First-principles data

* ScPb2NbO6 (Amm2, No. 38): DFT (PBEsol) mh* (harmonic average over directions) 0.567 m0